- clean Si(001)-(2×1) surface, gain peak (mostly the Si-H stretch of SiH bonded to B, C and two Si) in the infrared difference spectrum (after less before, reacting groups only, field normal to the surface, 20 cm-1 line width) of the step BH3(g) → BH2* + H* (at the two atoms of one dimer (bare Si and bare C)), 2.4 nm² surface cell: r2SCAN+rVV10 (remark: not checked against measurements; the product may have lower forms) infrared intensity gained (per cell, as that of one line of the same height) 12 km/mol
- clean 2×1-reconstructed Si0.25Ge0.75(001) surface, gain peak (mostly the Si-H stretch of SiH2 bonded to C and Si) in the infrared difference spectrum (after less before, reacting groups only, field normal to the surface, 20 cm-1 line width) of the step SiH3CH3(g) → SiH2CH3* + H* (at the two atoms of one dimer (bare Si and bare Si)), 2.5 nm² surface cell: r2SCAN+rVV10 (remark: not checked against measurements; the product may have lower forms) infrared intensity gained (per cell, as that of one line of the same height) 24 km/mol
- α-cristobalite SiO2(101) slab bearing 4.9 single silanols (≡Si-OH) per square nanometer of surface, gain peak (mostly the symmetric C-H stretch of CH3 bonded to O) in the infrared difference spectrum (after less before, reacting groups only, field normal to the surface, 20 cm-1 line width) of the step O-H* + Si(nPr)(OMe)3 → O-Si(OMe)3* + C3H8, 1.6 nm² surface cell: r2SCAN+rVV10 (remark: not checked against measurements; the product may have lower forms) infrared intensity gained (per cell, as that of one line of the same height) 35 km/mol
- 4H-SiC(0001), with one OH on each top Si atom, gain peak (mostly the O-H stretch of hydrogen-bonded OH bonded to Si; the 3rd highest in wavenumber of 3 such) in the infrared difference spectrum (after less before, reacting groups only, field normal to the surface, 20 cm-1 line width) of the step O-H* + HfCl4 → O-HfCl3* + HCl, 1.0 nm² cell: r2SCAN+rVV10 (remark: not checked against measurements; an idealized termination; the product may have lower forms) infrared intensity gained (per cell, as that of one line of the same height) 220 km/mol
- α-Al2O3(0001) (hydroxylated, bridging OH: 15.3 nm⁻²), gain peak (mostly the O-H stretch of hydrogen-bonded OH bonded to Hf) in the infrared difference spectrum (after less before, reacting groups only, field normal to the surface, 20 cm-1 line width) of the step O-H* + O-Hf(OH)3* → (O)2Hf(OH)2* + H2O (earlier: HfCl4 binds at O-H and loses Cl as HCl, then H2O replaces the grafted group's Cl with OH, releasing HCl (three times)), 1.4 nm² surface cell: r2SCAN+rVV10 (remark: not checked against measurements; the product may have lower forms) infrared intensity gained (per cell, as that of one line of the same height) 17 km/mol